Computed values

When Ag3Au3In in P63/m is calculated with r²SCAN, the mean Bader basin volume (Ag) is 16.8 Å³, the mean Bader basin volume (Au) is 19.3 Å³ and the mean Bader basin volume (In) is 17.0 Å³.
We ran r²SCAN on Ag2AuF in P4/mmm and found that its mean Bader basin volume (Ag) is 15.7 Å³, its mean Bader basin volume (Au) is 18.8 Å³ and its mean Bader basin volume (F) is 11.0 Å³.
When CoFeSe<sub>4</sub> in P2<sub>1</sub>/c is calculated with r²SCAN, the mean Bader basin volume (Co) is 11.0 Å³, the mean Bader basin volume (Fe) is 10.5 Å³ and the mean Bader basin volume (Se) is 19.4 Å³.
We ran r2SCAN+rVV10 on Ba<sub>3</sub>Ga<sub>2</sub>Sb<sub>4</sub> in C2/c and found that its mean Bader basin volume (Ba) is 30.6 Å³, its mean Bader basin volume (Ga) is 20.9 Å³ and its mean Bader basin volume (Sb) is 46.9 Å³.
When Hg<sub>6</sub>TiP<sub>4</sub>Cl<sub>7</sub> in Pa-3 is calculated with r²SCAN, the mean Bader basin volume (Hg) is 24.1 Å³, the mean Bader basin volume (Ti) is 9.4 Å³, the mean Bader basin volume (P) is 19.5 Å³ and the mean Bader basin volume (Cl) is 26.5 Å³.
We ran r2SCAN+rVV10 on Ba2RuZnN in P4/mmm and found that its mean Bader basin volume (Ba) is 26.8 Å³, its mean Bader basin volume (Ru) is 26.9 Å³, its mean Bader basin volume (Zn) is 30.4 Å³ and its mean Bader basin volume (N) is 13.0 Å³.
When ScFe<sub>2</sub>Ga<sub>2</sub>C in P4/mmm is calculated with r²SCAN, the mean Bader basin volume (Sc) is 11.7 Å³, the mean Bader basin volume (Fe) is 11.2 Å³, the mean Bader basin volume (Ga) is 17.3 Å³ and the mean Bader basin volume (C) is 11.2 Å³.
We ran r²SCAN on Eu3WO6(BO3) in P63 and found that its mean Bader basin volume (Eu) is 14.6 Å³, its mean Bader basin volume (W) is 9.2 Å³, its mean Bader basin volume (B) is 1.4 Å³ and its mean Bader basin volume (O) is 13.0 Å³.
We ran r²SCAN on SrPd<sub>3</sub>P in P4mm and found that its mean Bader basin volume (Sr) is 17.6 Å³, its mean Bader basin volume (Pd) is 20.4 Å³ and its mean Bader basin volume (P) is 15.5 Å³.
When HfTaFe<sub>2</sub> in Fm-3m is calculated with r²SCAN, the mean Bader basin volume (Hf) is 13.1 Å³, the mean Bader basin volume (Ta) is 15.9 Å³ and the mean Bader basin volume (Fe) is 15.3 Å³.
We ran r2SCAN+rVV10 on ScGeTe3 in P21/m and found that its mean Bader basin volume (Sc) is 11.8 Å³, its mean Bader basin volume (Ge) is 19.6 Å³ and its mean Bader basin volume (Te) is 39.0 Å³.
When LaPdCuGe<sub>2</sub> in I-4m2 is calculated with r²SCAN, the mean Bader basin volume (La) is 21.6 Å³, the mean Bader basin volume (Pd) is 19.6 Å³, the mean Bader basin volume (Cu) is 14.6 Å³ and the mean Bader basin volume (Ge) is 19.2 Å³.
We ran r²SCAN on Ca<sub>2</sub>Mg<sub>4</sub>Zn<sub>3</sub> in C2/m and found that its mean Bader basin volume (Ca) is 16.9 Å³, its mean Bader basin volume (Mg) is 12.7 Å³ and its mean Bader basin volume (Zn) is 33.4 Å³.
We ran r²SCAN on Y<sub>12</sub>Ni<sub>6</sub>Si in Im-3 and found that its mean Bader basin volume (Y) is 19.9 Å³, its mean Bader basin volume (Ni) is 25.7 Å³ and its mean Bader basin volume (Si) is 43.0 Å³.
When Cd<sub>2</sub>Sb<sub>3</sub>I in C2/c is calculated with r2SCAN+rVV10, the mean Bader basin volume (Cd) is 24.3 Å³, the mean Bader basin volume (Sb) is 34.2 Å³ and the mean Bader basin volume (I) is 46.5 Å³.
We ran r²SCAN on Sc<sub>6</sub>Cu<sub>5</sub>Ge in Immm and found that its mean Bader basin volume (Sc) is 11.6 Å³, its mean Bader basin volume (Cu) is 22.1 Å³ and its mean Bader basin volume (Ge) is 26.9 Å³.
When GaTaCl<sub>6</sub> in R-3 is calculated with r2SCAN+rVV10, the mean Bader basin volume (Ga) is 22.8 Å³, the mean Bader basin volume (Ta) is 10.8 Å³ and the mean Bader basin volume (Cl) is 29.6 Å³.
When TbIr2Ge2 in P4/nmm is calculated with r²SCAN, the mean Bader basin volume (Tb) is 16.4 Å³, the mean Bader basin volume (Ir) is 21.9 Å³ and the mean Bader basin volume (Ge) is 14.2 Å³.
We ran r²SCAN on ScPdAgZn in F-43m and found that its mean Bader basin volume (Sc) is 10.5 Å³, its mean Bader basin volume (Pd) is 21.4 Å³, its mean Bader basin volume (Ag) is 20.0 Å³ and its mean Bader basin volume (Zn) is 14.4 Å³.
We ran r²SCAN on CuCoAlSe4 in P4122 and found that its mean Bader basin volume (Cu) is 14.8 Å³, its mean Bader basin volume (Co) is 10.4 Å³, its mean Bader basin volume (Al) is 5.4 Å³ and its mean Bader basin volume (Se) is 25.6 Å³.
When BaPt2Zn9 in I41/amd is calculated with r²SCAN, the mean Bader basin volume (Ba) is 24.5 Å³, the mean Bader basin volume (Pt) is 22.3 Å³ and the mean Bader basin volume (Zn) is 14.7 Å³.
We ran r2SCAN+rVV10 on C<sub>6</sub>H<sub>14</sub>N<sub>4</sub>O<sub>8</sub>S<sub>2</sub> in Cc and found that its mean Bader basin volume (C) is 9.5 Å³, its mean Bader basin volume (H) is 2.7 Å³, its mean Bader basin volume (O) is 16.3 Å³, its mean Bader basin volume (N) is 13.5 Å³ and its mean Bader basin volume (S) is 3.6 Å³.
We ran r²SCAN on ordered Ga<sub>0.25</sub>Al<sub>0.75</sub>N in P-43m and found that its mean Bader basin volume (Ga) is 9.2 Å³, its mean Bader basin volume (Al) is 3.8 Å³ and its mean Bader basin volume (N) is 16.2 Å³.
When Ba<sub>2</sub>Au<sub>2</sub>Zn<sub>15</sub> in R-3m is calculated with r²SCAN, the mean Bader basin volume (Ba) is 24.7 Å³, the mean Bader basin volume (Au) is 21.8 Å³ and the mean Bader basin volume (Zn) is 16.3 Å³.